Simulation summary

Calculations on Hf₂Pt₃Pd₃ [P6₃/mmc, no. 194] with GGA-PBEsol yield an electronic DOS in a window of about ±0.4 eV centered on the Fermi energy of 0.171 states/eV per atom. With MS0, we obtain for Ca2FeN2 [C2/m] (remark: not the ground state) an electronic DOS in a window of about ±0.4 eV centered on the Fermi energy of 0.192 states/eV per atom, a DOS spin polarization near E_F of -17.22 % and a largest atomic spin magnetic moment of 1.668 Bohr magnetons. Calculations on a substitutional Nb impurity at the Sn site (site 2 of 2) in TaSn₄Se₁₀ [P3̄m1, no. 164] (1 in every 12 substituted) with r2SCAN+SOC yield an electronic DOS in a window of about ±0.4 eV centered on the Fermi energy of 0.213 states/eV per atom. Calculations on a substitutional As impurity at the Si site in La₂Ni₂GeSi [P4mm, no. 99] (1 in every 4 substituted) with r2SCAN+rVV10+SOC yield an electronic DOS in a window of about ±0.4 eV centered on the Fermi energy of 0.723 states/eV per atom. Calculations on Ba₂IrGaN [P4/mmm, no. 123] with BLYP yield an electronic DOS in a window of about ±0.4 eV centered on the Fermi energy of 0.596 states/eV per atom. With GGA-PBEsol, we obtain for Si substituting for P (next to 3 Al and 1 In) in InAl2P2Sb [P3m1] (25% Si) an electronic DOS in a window of about ±0.4 eV centered on the Fermi energy of 0.176 states/eV per atom. Calculations on NbVMo₂ [Fm3̄m, no. 225] with r2SCAN meta-GGA yield an electronic DOS in a window of about ±0.4 eV centered on the Fermi energy of 0.726 states/eV per atom. Calculations on Cu3Au-type TiPt₃ with DFT-LDA yield an electronic DOS in a window of about ±0.4 eV centered on the Fermi energy of 0.807 states/eV per atom. Calculations on a neutral Hf-on-In antisite defect in Hf₂InN [P6₃/mmc, no. 194] (cell size N_atoms = 32) with GGA-PBEsol yield an electronic DOS in a window of about ±0.4 eV centered on the Fermi energy of 0.434 states/eV per atom. Calculations on AlGaIn6N6As2 [Cm] with SCAN yield an electronic DOS in a window of about ±0.4 eV centered on the Fermi energy of 0.079 states/eV per atom. With GGA-PBEsol, we obtain for a substitutional Y impurity at the Ti site (15-fold site) in Ti₅Sn₃ [P6₃/mcm, no. 193] (1 in every 20 substituted) an electronic DOS in a window of about ±0.4 eV centered on the Fermi energy of 0.896 states/eV per atom. Calculations on TaNb₂Mo₃ [Pmma, no. 51] with GGA-PBEsol yield an electronic DOS in a window of about ±0.4 eV centered on the Fermi energy of 0.718 states/eV per atom. With HSE06 hybrid DFT, we obtain for LaYNiCu [Amm2, no. 38] an electronic DOS in a window of about ±0.4 eV centered on the Fermi energy of 0.670 states/eV per atom. Calculations on Mg₂Fe₃P [R3̄m, no. 166] with HSE06 hybrid DFT (remark: not the ground state) yield an electronic DOS in a window of about ±0.4 eV centered on the Fermi energy of 0.435 states/eV per atom, a DOS spin polarization near E_F of -36.22 % and a largest atomic spin magnetic moment of 2.639 Bohr magnetons. Calculations on a neutral La interstitial in La₈P₃NTe₄ [R3̄m, no. 166] (cell size N_atoms = 32) with r2SCAN+SOC yield an electronic DOS in a window of about ±0.4 eV centered on the Fermi energy of 0.397 states/eV per atom. With HSE06 hybrid DFT, we obtain for Ni substituting for Co in ZrCo4Pd [F-43m] (1 in 16) an electronic DOS in a window of about ±0.4 eV centered on the Fermi energy of 0.364 states/eV per atom, a DOS spin polarization near E_F of 9.71 %, a total magnetization of the cell of 27.07 Bohr magnetons and a largest atomic spin magnetic moment of 2.166 Bohr magnetons.